## MgYNiCu (F-43m)
HSE06 results
theoretical band gap: 0.00 eV

## YGeS(1 0 0) surface (I4/mmm), 3.7 Å film
HSE06 results
theoretical band gap: 0.00 eV

## NaCoF3 (Cmcm), (110) surface, 11.4 Å film
HSE06 results
theoretical band gap: 4.52 eV

## In2AuLa3Mg3(10-10) surface (P-62m), 19.9 Å film
PBEsol results
theoretical band gap: 0.00 eV